Compound, Case, Method, Remark, Result
the reactant complex of the gas-phase protolysis W((CH3)3CN)2(N(CH3)2)2 + HCOOH → W((CH3)3CN)2(N(CH3)2)(HCOO) + HN(CH3)2, singlet, ωB97M-V//ωB97X-D3(BJ), not checked against measurements, "H(298 K) − ΣH(free reactants, 298 K) -39.6 kJ/mol"
0.25 ML O(hcp)/Ru(0001)-(2×2), "Cr atom (bonded to 6 C, and to 3 Ru of the surface) of intact adsorbed Cr(CO)6, surface concentration Γ = 0.99 nm⁻²", r²SCAN ΔSCF on r²SCAN+rVV10 geometries, "its lab check passed, but had no case like this; its calibration, in a metal, may not carry over; at best metastable, as a reacted form is lower; less sure for a transition metal in a compound", "E_B(Cr 2p3/2) (E_F = 0, calibrated to one experimental line) 574.45 eV"
c-silicon, "nearest-neighbor Se_{Si}–Bi_{Si} pair, charge 0, spin 1/2, about C3v symmetry, nucleus: Se with 3 Si at 2.42 to 2.44 Å and 1 Bi at 3.16 Å, part of the defect, 2.42 Å from the atom with the most spin", HSE, probably depends on the cell's size, Voronoi spin population of the atom 0.032 electrons; PAW-sphere s spin population of the atom 0.026 electrons; integrated p spin density inside the atomic PAW sphere -0.004 electrons; d contribution to the site's PAW-sphere spin magnetisation 0.003 electrons
a-In-Ga-Zn-O (In:Ga:Zn = 2:1:2) containing an O_i defect, "site hosting a peroxide (O₂²⁻) unit at defect charge 0, one O lying 1.94 and 1.95 Å from two Zn, the other 1.90 Å from Ga and 2.10 Å from Zn, electron chemical potential at the CBM, ½O2 reference state", DD-PBE0, "a learned potential made the glass; not checked against measurements, and a related check on crystals missed; one site in one model; includes a lasting rearrangement of the glass", formation energy at charge -2 -1.42 eV